Computed values

monoclinic Ni₆AlTe₂ (space group Cm), point defect Teᵢ×, calculated in a cell of 36 atoms / r²SCAN / largest atomic shift in the host crystal: 3.159 angstrom
monoclinic CsH₄AlO₂F₄ (space group C2/c), point defect Alᵢ×, calculated in a cell of 24 atoms / HSE / largest atomic shift in the host crystal: 2.065 angstrom
CrAu12In3 (space group P4/mmm), neutral O interstitial, 32-atom cell / r²SCAN / largest atomic shift in the host crystal: 0.486 angstrom
monoclinic Pd₂SnTe₃Se₃ (space group Cm), point defect Hᵢ×, calculated in a cell of 27 atoms / GGA-PBEsol / largest atomic shift in the host crystal: 0.460 angstrom
Ni5GeAs (space group P4/mmm), neutral As interstitial, 28-atom cell / r²SCAN / largest atomic shift in the host crystal: 0.203 angstrom
tetragonal Pt₅CdP (space group P4/mmm), point defect P_{Pt}× (11-fold site), calculated in a cell of 28 atoms / r²SCAN / largest atomic shift in the host crystal: 0.234 angstrom
trigonal Sn₇Ge₄Si (space group P3m1), point defect Geᵢ×, calculated in a cell of 36 atoms / r²SCAN / largest atomic shift in the host crystal: 2.241 angstrom
trigonal Ga₂AlN₂P (space group P3m1), point defect V_{Ga}× (next to 1 N), calculated in a cell of 24 atoms / r²SCAN / largest atomic shift in the host crystal: 0.425 angstrom
tetragonal BaIrRhB₂ (space group I-4m2), point defect Baᵢ×, calculated in a cell of 25 atoms / r²SCAN / largest atomic shift in the host crystal: 0.599 angstrom
NpAl2 (space group Fd-3m), neutral N interstitial, 24-atom cell / GGA-PBEsol / largest atomic shift in the host crystal: 0.484 angstrom
tetragonal ordered Zr₀.₂₅Ti₀.₇₅Fe (space group P4/mmm), point defect Hᵢ×, calculated in a cell of 32 atoms / GGA-PBEsol / largest atomic shift in the host crystal: 0.107 angstrom
tetragonal CsK₂PdF₅ (space group P4/mbm), point defect V_{F}× (6-fold site), calculated in a cell of 36 atoms / HSE / largest atomic shift in the host crystal: 0.316 angstrom
trigonal TlGeSbBr₆ (space group P312), point defect Hᵢ×, calculated in a cell of 27 atoms / GGA-PBEsol / largest atomic shift in the host crystal: 0.070 angstrom
Sc2S (space group P63mc), neutral N interstitial, 24-atom cell / r²SCAN / largest atomic shift in the host crystal: 0.186 angstrom
triclinic MoSi₃C₄ (space group P1), point defect V_{C}× (site 2 of 4), calculated in a cell of 32 atoms / r²SCAN (remark: doubtful: the cells may differ in a second way, such as a distortion that only some of them made, so their differences needn't come from the stated change) / largest atomic shift in the host crystal: 0.400 angstrom
triclinic Pb₇Bi₄Se₁₃ (space group P-1), point defect Cuᵢ×, calculated in a cell of 48 atoms / r²SCAN / largest atomic shift in the host crystal: 0.266 angstrom
orthorhombic Ti₃Co₅ (space group Pbam), point defect Hᵢ×, calculated in a cell of 32 atoms / r²SCAN (remark: doubtful) / largest atomic shift in the host crystal: 0.138 angstrom
MgNi2AsO6 (space group R3), neutral Cu interstitial, 40-atom cell / r²SCAN (remark: doubtful) / largest atomic shift in the host crystal: 0.269 angstrom
SnCl2 (space group C2/m), neutral Cu interstitial, 27-atom cell / rVV10 / largest atomic shift in the host crystal: 1.546 angstrom
Ti3AgS6 (space group P-31c), neutral Ti interstitial, 40-atom cell / r²SCAN / largest atomic shift in the host crystal: 0.205 angstrom
cubic Zr₆CoCl₁₅ (space group Im-3m), point defect Cuᵢ×, calculated in a cell of 44 atoms / r²SCAN / largest atomic shift in the host crystal: 0.072 angstrom
Ca3TlN (space group Pm-3m), neutral Ca interstitial, 40-atom cell / r²SCAN / largest atomic shift in the host crystal: 1.261 angstrom
CaTiO3 (space group Imma), neutral O vacancy (4-fold site), 40-atom cell / r²SCAN / largest atomic shift in the host crystal: 0.130 angstrom
tetragonal CaIn₂Ga₂ (space group I4/mmm), point defect Caᵢ×, calculated in a cell of 25 atoms / r²SCAN / largest atomic shift in the host crystal: 1.504 angstrom